r2SCAN meta-GGA predicts that Ir₄CuAl₃ in Pmmm has an electronic density of states near the Fermi level (within about 0.2 eV) of 0.363 states/eV per atom, a Hill-averaged shear modulus GH of 121.2 GPa, a Young's modulus (Voigt–Reuss–Hill average) of 313.5 GPa, a VRH Poisson's ratio of 0.293, a polycrystalline longitudinal sound velocity of 5.380 km/s and a vt (polycrystal) of 2.911 km/s.
r2SCAN meta-GGA predicts that UFeSe₃ in Cmcm has a magnetic moment per atom of 0.8 μ_B/atom.